Computed values

At the vdW-DF-cx level, orthorhombic HfO₂(001) (Pbca) (thickness t = 10.1 Å) (remark: doubtful: it includes the strain energy of another functional's geometry) shows a surface energy of 2.0 J/m².